First-principles data

| Compound | Space group | System | expt. | Functional | Remark | Result |
|---|---|---|---|---|---|---|
| Ba3SrGe2 | P-62m | (10-10) surface | - | RPBE | - | adsorption energy of N by RPBE -0.01 eV |
| SiO₂ (321) surface | I4̄2d | - | SiO2 (amorphous): mean surface energy 0.259 J/m² (296 K, heat of solution) | r2SCAN meta-GGA | may be polar | surface energy 2.2 J/m2 |
| TlIn7P8 | P-42m | - | - | r²SCAN+rVV10 | - | density 5.07 g/cm³; energy above competing phases 28 meV/atom; cohesive energy 3.36 eV/atom |
| Zr₅N₆ (0001) surface | R3̄m | - | - | r2SCAN meta-GGA | - | work function 5.6 eV |
| PdTi5Si12O36 | C2 | (11-1) surface | - | r2SCAN meta-GGA | - | surface energy 0.8 J/m2 |
| NaNi₂CoO₆ (001) surface | Cm | no spin | - | r²SCAN+U+rVV10 | - | surface energy 0.6 J/m2 |
| In7Te8Cl5 | P321 | - | - | r²SCAN+rVV10 | - | density 4.26 g/cm³; energy above competing phases 132 meV/atom; cohesive energy 2.89 eV/atom |
| KW6Te8 | R-3 | - | - | r2SCAN meta-GGA | - | volume 27 Å³/atom |
| Ru₂O₅ | C2/c | - | - | r2SCAN meta-GGA | - | formation energy -1.0 eV/atom |
| CaPtAl | Pnma | - | - | r2SCAN meta-GGA | - | density 7.29 g/cm³; energy above competing phases -17 meV/atom; cohesive energy 4.82 eV/atom; states at Fermi level 0.42 per eV per atom |
| ordered Mg₁.₅Hg₀.₅OF₂ | C2/m | - | - | r²SCAN+U, scaled to measurement | - | energy of Mn²⁺'s emission from r2SCAN+U 1.67 eV |
| Ti₂ReCoNiGa | P3m1 | - | - | r2SCAN meta-GGA | - | shear modulus 95 GPa; Young's modulus 246 GPa |
| NdSm₂Ta₃O₁₂ | C2/c | - | - | r2SCAN meta-GGA | - | formation energy -3.5 eV/atom |
| MnWN₂ | P6₃/mmc | - | - | r2SCAN meta-GGA | - | formation energy -0.6 eV/atom |
| CaAg₁₆In₁₅Se₁₆S₁₅At | P1 | - | - | HSEsol | - | calculated band gap 1.2 eV |
| Ni6IrZn3Ga2 | Pmmm | - | - | r2SCAN meta-GGA | - | formation energy -0.3 eV/atom |
| Ni₂ZnSi₃ | P4̄m2 | no spin | - | r2SCAN meta-GGA | - | density 5.58 g/cm³; cohesive energy 4.46 eV/atom; states at Fermi level 0.249 per eV per atom |
| CrTiO5 | Pnma | element: O | - | r²SCAN+U | - | energy of a vacancy of O in a face 2.43 eV |
| Mg₂Ti₄N₃ | R3̄m | - | - | r2SCAN meta-GGA | - | shear modulus 90 GPa; Young's modulus 220 GPa |
| YBiTe | P4/nmm | - | - | r2SCAN meta-GGA | - | density 7.85 g/cm³; energy above competing phases 19 meV/atom; cohesive energy 4.07 eV/atom; states at Fermi level 0.14 per eV per atom |
| DyZnAsO | P6₃mc | - | - | HSE06 hybrid DFT | 4f levels left out | calculated least direct gap 1.99 eV; calculated band gap with spin-orbit coupling 1.85 eV |
| KNd₂Co₂Si₂ | I4/mmm | - | - | r²SCAN+rVV10 | - | formation energy -0.5 eV/atom |
| Mo₈Re₄CdSb₂ | I4/mmm | - | - | r2SCAN meta-GGA | - | formation energy 0.1 eV/atom |
| Y₈Ir₂₄B₅ | Pm3̄m | - | - | r2SCAN meta-GGA | - | net magnetic moment 0.0 μB/atom |
| Co3NiCu8 | P3m1 | - | - | r2SCAN meta-GGA | - | formation energy 0.1 eV/atom |
| Th₆Zn₃Ga₂Al₂Si₇ | P3m1 | - | - | r2SCAN meta-GGA | - | shear modulus 58 GPa; Young's modulus 146 GPa |
| BSCl (101̄3) surface | P3m1 | - | - | r²SCAN+rVV10 | may be polar | surface energy 0.6 J/m2 |
| Cs₃Sc₈Zr₄O₈N₈ | R3̄m | - | - | r²SCAN+rVV10 | - | volume 14 Å³/atom |
| Rb₃AlP₂ | Ibam | - | - | HSE06 hybrid DFT | - | calculated least direct gap 1.29 eV |
| Na6LiAl3Ge2O12 | Pc | - | - | r2SCAN meta-GGA | - | formation energy -2.4 eV/atom |
| LaYO₃ (313̄) surface | Cm | - | - | r2SCAN meta-GGA | - | surface energy 1.0 J/m2 |
| TiAgGe₂ | P1̄ | - | - | r2SCAN meta-GGA | - | shear modulus 38 GPa; Young's modulus 101 GPa |